We ran r²SCAN+rVV10 on a periodic (110) heterostructure of rutile-structured TiO₂ and SnO₂ (3 and 1 cation planes in turn, stress-free, space group P1, the ideal rutile cell's axes a ≤ b) (remark: not checked against measurements; the rutile cell can't hold a distortion that may lower it; undoped rutile TiO2 comes out much too soft) and found that its average polar shift of Ti in the a direction is 0.029 angstrom, its average b-axis polar displacement of titanium atoms is 0.029 angstrom and its site-averaged Ti polar displacement δ_c is 0.008 angstrom.